Simulation summary

Co4RuMo [F-43m] by PET-OMat-S (machine-learned potential) -> V/N 12.0 Å³ per atom
LuScTa2O8 [P2], +1.5% biaxial strain in the (100) plane, other dimensions held by GGA-PBEsol (remark: doubtful) -> CBM effective mass 2.18 m0
Fe2IrZn [Cmmm], spins parallel by GGA-PBEsol -> unit-cell edge length a 5.130 Å, lattice parameter b 7.402 Å, c 2.621 Å, crystallographic density Dx 12.32 g/cm³, nearest-neighbor distance averaged over all atoms 2.565 Å
orthorhombic SiSe2 [Ibam], -3% biaxial strain in the (001) plane by r2SCAN+D3(BJ) -> maximum first-shell Si–neighbour separation r_max 2.279 Å, strain perpendicular to the (001) plane 0.145 %
C14F8S2 [P21/c] by LDA (remark: doubtful: it relaxed to a cell whose proportions differ from the given one's by over 8%) -> ΔEf -0.56 eV/atom
Pd4Zr3Si4 [Immm] by MACE-MPA-0 (machine-learned potential) -> polycrystalline shear modulus in the Voigt-Reuss-Hill approximation 79.01 GPa, Young's modulus (Voigt–Reuss–Hill average) 204.0 GPa, Poisson's ratio (Voigt–Reuss–Hill average) 0.291, longitudinal sound speed in the polycrystalline material 5.970 km/s, aggregate shear-wave velocity VS 3.243 km/s, elastic Debye temperature θD 424.8 K
cubic double perovskite PIN by HSE06 -> V/N 13.7 Å³ per atom
GaLaCaGe [Amm2], same cell size and shape as CaLaGaSi by HSE06 -> bulk modulus B0 59 GPa
thallium monofluoride (TlF) [Cmcm] by r2SCAN+rVV10 -> total energy with respect to the Pbcm structure 21.60 meV per atom
NaCl-type cadmium monosulfide, ε_biax = -1.5% in the (110) plane by SevenNet-l3i5+D3(BJ) (machine-learned potential) -> strain energy Es 3.492 meV per atom, average in-plane stress (tensile positive) -1.882 GPa
Pb2Zn2KRb3 [Pm] by LDA (remark: doubtful: the gap is so narrow that the bands may be crossed or inverted) -> theoretical smallest direct gap 0.323 eV
zinc zirconate (ZnZrO3) [R3c] by GGA-PBEsol -> ΔEf -2.64 eV/atom